With r2SCAN+D4, we obtain for CuSrLiCl6 (space group P312) an electron band mass of 2.58 mₑ.